DFT results

Within r2SCAN+U, MnO₆Sn₂Zn (space group R3) is found to have an in-plane electron effective mass m*ab of 0.25 m0 and an electron effective mass along c of 0.27 m0.
AgHgO₄V (space group C2) was studied in r2SCAN meta-GGA, where its electron effective mass at 7° from the c axis equals 0.91 m0, its b-axis electron effective mass equals 1.6 m0 and its effective mass of conduction electrons along a direction inclined 7° to the reciprocal lattice vector a* equals 3.0 m0.
Within r2SCAN+rVV10, C₁₀H₄N₂S₄ (space group P2₁/c) is found to have an effective mass of conduction electrons along a direction inclined 9° to the reciprocal lattice vector a* of 4.2 m0, a b-axis electron effective mass of 4.2 m0 and an electron effective mass at 9° from the c axis of 22 m0.
Within r2SCAN+rVV10, Cl₅InK₄ (space group C2/m) is found to have a b-axis electron effective mass of 0.72 m0, an effective mass of electrons at an angle of 4° to the crystallographic a axis of 6.5 m0 and an electron effective mass at 4° from the normal to the ab plane of 35 m0.
BiK₄O₈Y₃ (space group R3̄m) was studied in r2SCAN meta-GGA, where its in-plane electron effective mass m*ab equals 1.6 m0 and its electron effective mass along c equals 1.5 m0.
Ba₂Cr₂O₁₃Ti₄ (space group C2/m) was studied in r2SCAN+U, where its b-axis electron effective mass equals 2.4 m0.
Within r2SCAN meta-GGA, Al₂NiS₄ (space group Imma) is found to have a b-axis electron effective mass of 1.1 m0, a me* along a of 1.3 m0 and an electron effective mass along c of 1.7 m0.
Ba₂BiLaO₆ (space group R3̄) was studied in r2SCAN meta-GGA, where its in-plane electron effective mass m*ab equals 0.56 m0 and its electron effective mass along c equals 0.58 m0.
Within r2SCAN+rVV10, Br₂PuRbTe (space group Cmcm) is found to have a me* along a of 0.83 m0 and an electron effective mass along c of 0.98 m0.
Nd₂O₅S₂Zr₂ (space group I4/mmm) was studied in r2SCAN meta-GGA, where its in-plane electron effective mass m*ab equals 0.41 m0 and its electron effective mass along c equals 30 m0.
Within r2SCAN+U, F₈NaRb₂U (space group I4̄m2) is found to have an electron effective mass along c of 47 m0.
Within r2SCAN meta-GGA, CsPbAsO4 (space group P21/m) is found to have an effective mass of electrons at an angle of 2° to the crystallographic a axis of 0.51 m0, a b-axis electron effective mass of 0.83 m0 and an electron effective mass at 2° from the normal to the ab plane of 3.2 m0.
Within r2SCAN meta-GGA, Ba₃NbO₆ (space group P1) is found to have an electron effective mass at 35° from the normal to the ab plane of 3.4 m0, an electron effective mass at 37° from the c axis of 29 m0 and an effective mass of electrons at an angle of 15° to the crystallographic a axis of 32 m0.
K2PuCl4F2 (space group C2/m) was studied in r2SCAN+rVV10, where its b-axis electron effective mass equals 10 m0.
Within r2SCAN meta-GGA, scandium oxysulphide (space group P6₃/mmc) is found to have an in-plane electron effective mass m*ab of 0.72 m0 and an electron effective mass along c of 1.2 m0.
Within r2SCAN meta-GGA, PGO (space group P6̄) is found to have an in-plane electron effective mass m*ab of 4.3 m0.
Ga27As26N (space group P1) was studied in r2SCAN meta-GGA, where its electron effective mass at 9° from the c axis equals 0.064 m0 and its effective electron mass m*e (⊥ to that direction) equals 0.062 m0.
Within r2SCAN meta-GGA, Zn₂(HPO₃)₂·5H₂O (space group P1̄) is found to have an electron effective mass at 14° from the c axis of 0.95 m0, an electron effective mass at 24° from the normal to the ac plane of 1.0 m0 and an effective mass of electrons at an angle of 20° to the crystallographic a axis of 1.6 m0.
Within r2SCAN meta-GGA, lithium hydrazinium tetrafluoroberyllate (space group Pna2₁) is found to have an electron effective mass along c of 0.69 m0, a me* along a of 0.98 m0 and a b-axis electron effective mass of 3.0 m0.
Within r2SCAN+U, CsNiO₂ (space group C2/c) is found to have an effective mass of electrons at an angle of 17° to the crystallographic a axis of 48 m0.
Within r2SCAN+rVV10, AuPS₂ (space group Pm) is found to have a b-axis electron effective mass of 0.17 m0, an effective mass of conduction electrons along a direction inclined 3° to the reciprocal lattice vector a* of 0.78 m0 and an electron effective mass at 3° from the c axis of 1.1 m0.
Within r2SCAN+U, Cu2NiF6 (space group C2/c) is found to have an effective mass of conduction electrons along a direction inclined 17° to the reciprocal lattice vector a* of 3.1 m0, a b-axis electron effective mass of 4.7 m0 and an electron effective mass at 17° from the c axis of 12 m0.
C₇H₈N₄S (space group P2₁) was studied in r2SCAN+rVV10, where its b-axis electron effective mass equals 2.7 m0 and its me* along a equals 13 m0.
C₁₄H₁₂Cl₂N₂ (space group P2₁/c) was studied in r2SCAN+rVV10, where its b-axis electron effective mass equals 3.2 m0, its effective electron mass at 25° to the [101] direction equals 8.1 m0 and its effective electron mass at 16° to the [101̄] direction equals 46 m0.
AgKO₂ (space group Pmmm) was studied in r2SCAN meta-GGA, where its me* along a equals 0.54 m0, its electron effective mass along c equals 0.72 m0 and its b-axis electron effective mass equals 4.0 m0.
Within r2SCAN+rVV10, PaPdS₃Tl (space group Cmcm) is found to have a me* along a of 3.0 m0, a b-axis electron effective mass of 9.4 m0 and an electron effective mass along c of 46 m0.
Within r2SCAN meta-GGA, FH₃MgRb₂ (space group Immm) is found to have an electron effective mass along c of 0.50 m0, a me* along a of 0.60 m0 and a b-axis electron effective mass of 0.62 m0.
Within r2SCAN+rVV10, AgPbBrCl2 (space group P21/m) is found to have a b-axis electron effective mass of 0.40 m0, an effective mass of electrons at an angle of 19° to the crystallographic a axis of 0.47 m0 and an electron effective mass at 19° from the normal to the ab plane of 0.58 m0.
Within r2SCAN meta-GGA, Cu2HgSiSe4 (space group I-42m) is found to have an in-plane electron effective mass m*ab of 0.077 m0 and an electron effective mass along c of 0.075 m0.
Cl₂I₄K₂Re (space group C2/m) was studied in r2SCAN+rVV10, where its b-axis electron effective mass equals 3.1 m0 and its electron effective mass along c equals 4.3 m0.
Within r2SCAN meta-GGA, ClFO₇Pb₂Se₂Ti (space group P2₁) is found to have a b-axis electron effective mass of 0.78 m0.
Within r2SCAN meta-GGA, N₈Na₄NiU₃ (space group C2/m) is found to have an effective mass of electrons at an angle of 3° to the crystallographic a axis of 3.1 m0, a b-axis electron effective mass of 5.3 m0 and an electron effective mass at 3° from the normal to the ab plane of 19 m0.